BrCClN₂Sr₂ (Cm) by r²SCAN shifted to the HSE06 gap → refractive index at 589 nm (along b) 1.71, refractive index at 589 nm (at 24° from c) 1.72, refractive index at 589 nm (at 17° from a) 1.98
SnVBr4 (P2/m) by r²SCAN+U+rVV10 shifted to the HSE06 gap → refractive index at 589 nm (nearly perpendicular to the bc plane) 2.19, refractive index at 589 nm (along b) 2.29, refractive index at 589 nm (at 8° from c) 2.36
IrSe₂ (P1̄) by r²SCAN+rVV10 shifted to the HSE06 gap → refractive index at 589 nm (nearly perpendicular to the ab plane) 3.23, refractive index at 589 nm (at 25° from b) 4.76, refractive index at 589 nm (at 17° from a) 5.01
CrF₆Nb (P1̄) by r²SCAN+U shifted to the HSE06 gap → refractive index at 589 nm (at 42° from a) 1.59, refractive index at 589 nm (at 43° from c) 1.69, refractive index at 589 nm (nearly perpendicular to the ac plane) 1.95
FO₆STc (P2₁/c) by r²SCAN+rVV10 shifted to the HSE06 gap → refractive index at 589 nm (nearly perpendicular to the bc plane) 1.80, refractive index at 589 nm (along b) 2.04, refractive index at 589 nm (at 9° from c) 2.13
C32H20Co2N2O8 (C2/m) by r²SCAN+rVV10 shifted to the HSE06 gap → refractive index at 589 nm (along b) 1.73, refractive index at 589 nm (at 17° from a) 1.92, refractive index at 589 nm (at 39° from c) 2.19
K₂Li₂S₄Zr (C2/m) by r²SCAN shifted to the HSE06 gap → refractive index at 589 nm (along c) 2.31, refractive index at 589 nm (perpendicular to the bc plane) 2.44, refractive index at 589 nm (along b) 2.56
LiSr3RuO6 (R-3c) by r²SCAN shifted to the HSE06 gap → refractive index at 589 nm (across c) 2.21, refractive index at 589 nm (along c) 2.28
H₅PdRb₃ (P4/mbm) by r²SCAN shifted to the HSE06 gap → refractive index at 589 nm (across c) 1.80, refractive index at 589 nm (along c) 1.83
BaH₆Sr₂ (Immm) by r²SCAN shifted to the HSE06 gap → refractive index at 589 nm (along a) 1.87, refractive index at 589 nm (along b) 1.88, refractive index at 589 nm (along c) 1.88
PaTaO5 (C2/c) by r²SCAN shifted to the HSE06 gap → refractive index at 589 nm (along c) 2.11, refractive index at 589 nm (along b) 2.13, refractive index at 589 nm (perpendicular to the bc plane) 2.25
HSTb (P6̄m2) by r²SCAN shifted to the HSE06 gap → refractive index at 589 nm (across c) 2.78, refractive index at 589 nm (along c) 2.72
In₂NiO₆Sn (R3) by r²SCAN+U shifted to the HSE06 gap → refractive index at 589 nm (across c) 2.08, refractive index at 589 nm (along c) 2.04
Tl2InCrCl6 (R-3) by r²SCAN+U+rVV10 shifted to the HSE06 gap → refractive index at 589 nm (across c) 2.52, refractive index at 589 nm (along c) 2.43
Br₂Pd (C2/c) by r²SCAN+rVV10 shifted to the HSE06 gap → refractive index at 589 nm (along b) 2.10, refractive index at 589 nm (along c) 2.93, refractive index at 589 nm (perpendicular to the bc plane) 3.00
Sr3Th3UN8 (R-3m) by r²SCAN shifted to the HSE06 gap → refractive index at 589 nm (across c) 2.78, refractive index at 589 nm (along c) 2.45